θ-CuAl2 (-5 -3 4)/(-3 2 1) asymmetric 31° grain boundary doped with interstitial carbon, site ranked 68 of 95 from the most stable by a learned potential, 0.91 solute atoms per nm² | r2SCAN (remark: not checked against measurements; it moved off that site as it relaxed) | segregation energy E_seg referenced to the lowest-energy site in bulk CuAl2 (negative = favorable) -0.16 eV